Simulation summary

DFT-PBEsol gives Al5Cd2(100) in #139 (4.4-Å-thick slab) (remark: doubtful) a DOS within ~0.2 eV of E_F of 0.477 states/eV per atom.
DFT-PBE gives Ni2Pt(010) in #11 (6.7-Å-thick slab) a surface energy γ of 2.04 J m⁻².
DFT-PBEsol gives CoFe5(010) in #65 (6.0-Å-thick slab) a WF of 4.97 eV.
PET-OMAD-S (machine-learned potential) predicts that PbSnGe2(11-20) in #160 (8.9-Å-thick slab) has a surface energy γ of 0.67 J m⁻².
HSE06@PBE gives a sheet of Bi3SbTe6 in #6 (1L) an E_vac − E_CBM of 4.10 eV.
DFT-PBE gives a neutral H_i center in Al2ZnO4 spinel in #227 (28-atom supercell) a total spin magnetic moment of the cell of 1 Bohr magnetons and a maximum local spin moment of 0.287 Bohr magnetons.
DFT-PBEsol gives Ga4Sr(100) in #139 (6.6-Å-thick slab) a surface energy γ of 0.81 J m⁻².
In the lab, undoped Sn3N4 (γ, spinel, Fd-3m) shows a band gap of 1.55 eV. PBE+D3 gives a neutral Va_N center in spinel Sn3N4 (28-atom supercell) a computed max. energy gap near E_F of 0.274 eV and a computed energy gap between occupied and unoccupied states of 0.000 eV.